rev-vdW-DF2 predicts that the H adatom on I-precovered, Si-terminated NbSi2(10-12) (5.2 I/nm²) (slab cell with a surface area of 1.53 nm²) has a net adsorbate charge (Bader partitioning of the electron density) of -0.62 e, a change in work function due to adsorption of 0.05 eV and a maximum harmonic vibrational wavenumber of the adsorbate of 1973 1/cm.
rev-vdW-DF2 predicts that CH2 on Si-precovered (15.6 nm⁻²), Si-terminated NiSi2(111) (slab cell with a surface area of 1.15 nm²) (remark: the surface itself rearranges; an adsorbed state may be short-lived) has a net adsorbate charge (Bader partitioning of the electron density) of -1.24 e, a change in work function due to adsorption of -0.29 eV and a maximum harmonic vibrational wavenumber of the adsorbate of 3010 1/cm.
rev-vdW-DF2 predicts that SiHI2(ads) on (Ni,Si)-terminated NiSi(111) with CH2CHCH2(ads) already present at 1.7 nm⁻² (slab cell with a surface area of 1.16 nm²) (remark: an adsorbed state may be short-lived) has a net adsorbate charge (Bader partitioning of the electron density) of -0.14 e, a change in work function due to adsorption of 0.42 eV and a maximum harmonic vibrational wavenumber of the adsorbate of 2073 1/cm.
rev-vdW-DF2 gives SiH3SiH2 adsorbate on the Si-terminated (011) surface of IrSi (axis setting b < a < c) precovered with 5.1 F atoms per nm² (slab cell with a surface area of 1.57 nm²) (remark: a bond is so stretched that an adsorbate may be little more than its pieces) a net adsorbate charge (Bader partitioning of the electron density) of 0.98 e, a change in work function due to adsorption of -0.46 eV and a maximum harmonic vibrational wavenumber of the adsorbate of 2189 1/cm.
rev-vdW-DF2 gives CHC(C)OH(ads) on Ir(100) a net adsorbate charge (Bader partitioning of the electron density) of -0.37 e, an adsorption-induced work function change at a coverage of one adsorbate per 1.19 nm² of -0.69 eV and a maximum harmonic vibrational wavenumber of the adsorbate of 3576 1/cm.
rev-vdW-DF2 gives cyclo[CH2CHCHCHCHCH] adsorbed on Ru(10-15) precovered with 11.8 O per nm² (1.35 nm² cell) (remark: an adsorbed state may be short-lived; the search may have missed a lower arrangement of the layer) a net adsorbate charge (Bader partitioning of the electron density) of 0.41 e, a change in work function due to adsorption of -1.08 eV and a maximum harmonic vibrational wavenumber of the adsorbate of 3106 1/cm.
rev-vdW-DF2 predicts that Co(CO)3(NO) adsorbed on Co-precovered (5.4 nm⁻²) Si-terminated CoSi2(111) (slab cell with a surface area of 1.12 nm²) (remark: an adsorbed state may be short-lived; it may split as it lands) has a net adsorbate charge (Bader partitioning of the electron density) of -0.82 e, a change in work function due to adsorption of 0.57 eV and a maximum harmonic vibrational wavenumber of the adsorbate of 2039 1/cm.
r2SCAN+rVV10 predicts that CF2 on the bare RuO2(110) surface (not dissociated, surface concentration 0.85E14 cm-2) (remark: the slab's magnetism is unchecked; the slab's magnetism is probably much exaggerated) has a Bader net charge on the adsorbed molecule or its fragments of 0.40 e, an adsorbate-induced work function change of 0.20 eV and an unsigned net spin moment of the adsorbate by Hirshfeld population analysis of 0.03 μ_B.
rev-vdW-DF2 predicts that CH3N(CH3)CH2CH2NCH3/Ni2Al3(10-11) (Al-terminated) has a net adsorbate charge (Bader partitioning of the electron density) of -1.03 e, an adsorption-induced work function change at a coverage of one adsorbate per 1.21 nm² of -1.06 eV and a maximum harmonic vibrational wavenumber of the adsorbate of 3029 1/cm.
rev-vdW-DF2 gives SiH2SiH2 on Si-precovered (13.4 nm⁻²) Ni-terminated δ-Ni2Si(100), b<a<c (slab cell with a surface area of 1.05 nm²) (remark: the surface itself rearranges) a net adsorbate charge (Bader partitioning of the electron density) of 0.13 e, a change in work function due to adsorption of -0.21 eV and a maximum harmonic vibrational wavenumber of the adsorbate of 2128 1/cm.
r2SCAN+rVV10 gives O3 adsorbed on fluorinated hexagonal La2O3(0001), with 15.0 F per nm² (coverage 0.83 per nm², intact) (remark: one of several forms of this termination; the surface is metastable, as it has a lower form; a bond of the surface opens) a Bader net charge on the adsorbed molecule or its fragments of -0.76 e, a vacuum-level change caused by the adsorbate of 0.18 eV and an unsigned net spin moment of the adsorbate by Hirshfeld population analysis of 0.96 μ_B.
rev-vdW-DF2 gives MoCl5* on Cl-precovered Mo(321), 7.2 Cl nm⁻² (slab cell with a surface area of 1.11 nm²) (remark: the layer rearranges into a higher form than its reference, and a lower one may exist) a net adsorbate charge (Bader partitioning of the electron density) of -1.56 e, a change in work function due to adsorption of 0.34 eV and a maximum harmonic vibrational wavenumber of the adsorbate of 321 1/cm.